DFT results

Formula  Symmetry  Theory  Result
trigonal KAgAl2Br8  P-3  r2SCAN+rVV10  hole mass (in the ab plane) 3.6 m_e; hole mass (along c) 5.8 m_e
tetragonal La5SbS4  I4/mmm  HSE  calculated band gap with spin-orbit coupling 0.00 eV
orthorhombic SrPdSnSb  Cmcm  r2SCAN+rVV10  unscreened plasma energy of free electrons 4.09 eV; least unscreened plasma energy over polarisations 2.74 eV; lowest plasmon 12.41 eV; plasmonic quality −ε1/ε2 at 633 nm 0.27; sunlight absorbed by an opaque piece 42 %; daylight through a 10 nm film 33 %
orthorhombic TaRhCu  Ama2  r²SCAN  wavelength (dip in reflectance) 740 nm; reflectance (dip in reflectance) 45 %